{"formula": "reaction Al(C2H5)(Cp)* → Al(C2H5)* + (Cp)* on Al-terminated Al3Ta(110)", "xc": "harmonic transition-state theory on rev-vdW-DF2", "remark": "this method missed its lab check on barriers; the saddle has no imaginary mode on a rigid slab", "log10(k_1/s⁻¹), forward step, T = 200 °C": 9.6, "log10(k_1/s⁻¹), forward step, T = 300 °C": 10.1, "log10(k_1/s⁻¹), forward step, T = 400 °C": 10.5, "log10 of the backward rate constant in site⁻¹ s⁻¹ at 300 °C and unit coverages": 10.3}
{"formula": "lone carbon adatom on otherwise adsorbate-free β-Mo₂N(001)", "xc": "transition-state theory on r²SCAN+rVV10 with rev-vdW-DF2's prefactor", "remark": "this method missed its lab check on barriers; the slab's magnetism may be an artefact", "k_hop per path along the easiest direction (T = 25 °C) [s⁻¹]": 2.7e-30, "k_hop per path along the easiest direction (T = 100 °C) [s⁻¹]": 9.8e-22, "k_hop per path along the easiest direction (T = 250 °C) [s⁻¹]": 5.6e-12, "k_hop per path along the easiest direction (T = 400 °C) [s⁻¹]": 1.5e-06}
{"formula": "Si(001)-2×1 with all other surface sites capped by H", "case": "band of the Sb-H stretch of SbH2 bonded to Ge (2 modes per cell) at the reacting site after the step SbH3(g) → SbH2* + H* (at the two atoms of one dimer (bare Ge and bare Ge)), 2.4 nm² cell", "xc": "r²SCAN+rVV10", "remark": "the product may have lower forms", "mean length of the bonds involved in the stretch [Å]": 1.721, "Cartesian interatomic force constant along the bond [eV/Å²]": 13.5}
{"formula": "C1 W1", "sg": "P6̄m2", "case": "randomly placed O atoms on C sites, 2.9 per 100 lattice sites, or 6% of the C sites", "xc": "PBEsol", "N(E_F) [states/(eV atom)]": 0.090}